| Compound | Case | Method | Remark | Result |
|---|---|---|---|---|
| Ru(C<sub>2</sub>H<sub>4</sub>)* → Ru* + C<sub>2</sub>H<sub>4</sub>* on the Ru(10-11) surface | - | optB88-vdW//rev-vdW-DF2 | the same calculation in rev-vdW-DF2 missed its lab check; DFT didn't follow the whole path | barrier height from the adsorbed reactant to the transition state 0.44 eV |
| an isolated pair of neutral Sr and Hg atoms | lowest electronic state found, relative to the separate atoms | scalar-relativistic ωB97M-V | not checked against measurements | V(r = 1.4 Å) 51.88 eV; V(r = 1.5 Å) 36.16 eV; V(r = 1.6 Å) 25.66 eV; V(r = 1.8 Å) 13.63 eV; V(r = 2 Å) 7.511 eV; V(r = 2.2 Å) 4.330 eV |